Computed values

CsGeI2Br (space group Pmmm), +2% biaxial strain in the (001) plane, other dimensions held by PBEsol -> lowest Γ-point phonon frequency excluding acoustic modes (imaginary reported as negative) -97.37 1/cm
sodium thioarsenate (space group I-43m) by PBEsol -> longitudinal acoustic velocity (polycrystalline average) 3.745 km/s, aggregate shear-wave velocity VS 1.715 km/s, elastic Debye temperature θD 207.5 K
zirconium disilicide (space group I4/mmm) by r²SCAN -> electronic density of states near the Fermi level (within about 0.2 eV) 0.710 states/eV per atom, average Fermi velocity 5.146 10⁵ m/s, relative energy vs. the Cmcm polymorph 316.9 meV per atom
PZT 50/50 (space group P4mm) by LDA -> calculated band gap 2.31 eV
AlMn2GdAs (space group I4mm) by r²SCAN -> magnetic moment per atom 2.41 μB/atom
Sn3C2Ge (space group P63mc) by PBEsol -> a-axis lattice constant 3.754 angstrom, c 19.22 angstrom, crystal density 6.410 g/cm^3, average nearest-neighbour interatomic distance 2.260 angstrom, shortest bond length from Ge to its first coordination sphere 2.518 angstrom, maximum first-shell Ge–neighbour separation r_max 2.638 angstrom
Tl3I2Br (space group P-6m2) by PBE -> calculated band gap 2.01 eV
HfNbCN (space group R3m), on the lattice of HfWCN by r²SCAN -> electronic density of states near the Fermi level (within about 0.2 eV) 0.311 states/eV per atom, average Fermi velocity 7.057 10⁵ m/s